SnAt₂, free-standing 2D crystal
functional: MGGAC
theoretical direct band gap: 2.584 eV

Sr₂FeCuO₄ (space group C2/m, monoclinic), superlattice with a 2 + 2 repeat
functional: DFT-HSE06
remark: not the ground state
theoretical energy band gap: 1.85 eV